Calculations on Te2 Ti1 (Pbcn) with HSE yield a density of states within about 0.4 eV of the Fermi level of 0.435 states/eV per atom.

Calculations on Hf1 Sc3 (Immm) with vdW-DF-C09 yield a density of states within about 0.4 eV of the Fermi level of 1.578 states/eV per atom.

With r²SCAN, we obtain for Pt2InF8 (C2/m) a density of states within about 0.4 eV of the Fermi level of 0.222 states/eV per atom.

Calculations on Au1 Zn1 (P-3m1) (3 + 3 superlattice) with r²SCAN yield a density of states within about 0.4 eV of the Fermi level of 0.289 states/eV per atom, a Drude plasma energy (mean over directions) of 7.961 eV, a Drude plasma energy (in the basal plane) of 8.612 eV, a Drude plasma energy (along c) of 6.466 eV, a resistivity times mean free path, ρλ (mean over directions) of 9.436 10⁻¹⁶ Ω m² and a resistivity times mean free path, ρλ (in the basal plane) of 7.949 10⁻¹⁶ Ω m².